bare Cu(110), ordered monolayer of the thiol C12H26S (R-SH → RS* + ½ H2, R = dodecyl), 5.58 molecules per nm², 1 per cell / rev-vdW-DF2 (remark: this kind of calculation missed its lab check; without the metal adatoms that real thiolates bind; such changes were mostly too negative; a thicker slab binds a little more weakly) / work function shift relative to the uncoated surface -0.73 eV